First-principles data

Formula & Space group & Case & Theory & Remark & Result \\
\hline
Pd2Au2Al & No. 139 & (101) face, film thickness 8.6 Å & r2SCAN & - & specific surface energy 1.51 J/m^2 \\
LaYNi2Ge4 & No. 38 & (110) face, film thickness 7.4 Å & r2SCAN & - & specific surface energy 1.27 J/m^2 \\
L12 TiPt3 & Pm-3m & - & HSE06 & - & N(E) within ~0.4 eV of E_F 0.330 states/eV per atom \\
SrWO4 & No. 15 & - & mBEEF & - & calculated largest E_g near the Fermi energy 4.720 eV; calculated energy gap between occupied and unoccupied states 4.720 eV \\
Mn8Ge & No. 139 & - & HSE06 & - & calculated band gap E_g 0.00 eV \\
Sc2GaTe & No. 63 & (010) face, film thickness 11.0 Å & r2SCAN & doubtful: two programs disagree under PBEsol & min. internuclear distance 2.600 Å \\
La4Pt & No. 87 & - & r2SCAN & - & N(E) within ~0.4 eV of E_F 1.241 states/eV per atom \\
BaTiF6 & - & thin (11-20)-oriented layer, roughly 7 angstroms thick & mBEEF & - & ionization energy 9.94 eV \\
CaZn2TeO6 & No. 146 & - & HSE06 & - & length of lattice vector a 5.331 Å; lattice parameter c 14.43 Å \\
Hf8Co4CuRh3 & No. 139 & - & PET-OMat-S (machine-learned potential) & - & S-wave velocity of the polycrystalline material 1.711 km/s; θ_D from elastic constants 226.0 K \\
CdSbSe2I & No. 12 & (100) face, film thickness 13.5 Å & r2SCAN & - & electron affinity 4.72 eV \\
Ni8Sb & No. 139 & (001) face, film thickness 7.2 Å & HSE06 & - & calculated band gap E_g 0.00 eV \\